When a substitutional Zn impurity at the B site in c-boron nitride (charge +1, spin 1, about C3v symmetry, nucleus: Zn with 4 N at 1.79 to 1.83 Å, part of the defect, 1.83 Å from the atom with the most spin) is calculated with DD-PBE0 on HSE06 geometries (remark: the isotropic part lacks core polarization), the ⁶⁷Zn isotropic hyperfine interaction A$_{iso}$ is -45.0 MHz and the b(⁶⁷Zn) (hyperfine convention A∥ = a + 2b) is -6.89 MHz.
We ran r²SCAN on HSE06 geometries on $\mathrm{Zn_{Al}}$-$\mathrm{F_{O}}$ in α-Al$_{2}$O$_{3}$ (R-3c) (charge -1, spin 1/2, about C1 symmetry, nucleus: Zn with 3 O at 1.93 to 2.24 Å and 1 F at 2.06 Å, part of the defect and with the most spin) (remark: this charge is never the stable one; the isotropic part lacks core polarization) and found that its ⁶⁷Zn isotropic hyperfine interaction A$_{iso}$ is 476 MHz and its b(⁶⁷Zn) (hyperfine convention A∥ = a + 2b) is 7.27 MHz.